Simulation summary

| Formula | Space group | System | Theory | Remark | Result |
|---|---|---|---|---|---|
| ScIn2GaN4 | R-3m | - | r2SCAN+D3(BJ)-ATM | doubtful: it includes the strain energy of another functional's geometry | ΔH_f -0.56 eV atom⁻¹ |
| Ti2TaNbRu4 | P4/mmm | 1 + 1 superlattice | MACE-MPA-0 (machine-learned potential) | - | bulk elastic modulus 216 GPa |